Compound  Space group  System  Theory  Remark  Result
ScZn₂  P6̄2m  neutral zinc vacancy (next to 6 Sc and 3 Zn), 27-atom simulation cell, Sc-rich chemical potentials  HSE  doubtful: it includes the strain energy of another functional's geometry  defect formation enthalpy ΔHf 0.88 eV
Co₂Ru₄Ge₂Si  Amm2  -  HISS  -  DOS within ~0.4 eV of EF 0.338 states/eV per atom; spin polarization near the Fermi level -19.57 %; maximum local spin moment 2.169 μB